DFT results

Crystal & System & Method & Remark & Result \\
\hline
bare Ru(0001) slab & reacted SiMe3(OEt) (split into C4H11OSi (on Ru) and CH3 (on Ru)), surface coverage 0.99 nm⁻² & r²SCAN on r²SCAN+rVV10 geometries & other products may be lower & surface work function in the presence of the adsorbate 4.22 eV \\
the gas-phase dissociation ScCl3(OMe2) → ScCl3 + Me2O & - & r²SCAN-D4//ωB97X-D3(BJ) & not checked against measurements & 0 K bond dissociation energy 1.47 eV \\